Calculations on F diffusion along the Σ13 (31-40)[0001] symmetric tilt grain boundary in hcp Ru with DFT-r2SCAN (remark: this method missed its lab check) yield a Q along [0001] (formation + migration) of 1.19 eV, a Q along [5-720] (formation + migration) of 1.87 eV, a minimum activation energy over directions, referenced to bulk diffusion of -0.75 eV and an activation energy in the easiest direction minus the bulk value, plus the segregation energy of -2.61 eV.